Computed values

* magnesium zinc selenide MgZnSe2 (P-4m2), B_Mg, alloy with an ordered atomic arrangement: r2SCAN+rVV10 d_min(B–Se), q = -1 2.15 Å, B displacement from the ideal lattice site, charge state -1 1.46 Å